DFT results

interstitial F at the coincidence interface of Si-terminated CoSi2(111) with N-terminated wurtzite AlN(000-1), one solute atom per 1.10 nm², matched at 9:13 surface cells, rotated by 13.9°, AlN strained by 0.7% and 0.7% | RPBE (remark: not checked against measurements; an idealized interface, with no sites tried inside the AlN) | segregation energy from its most stable form, which pushes one Co off its site into an interstice, in bulk CoSi2 (negative if bound) (most stable site): -1.72 eV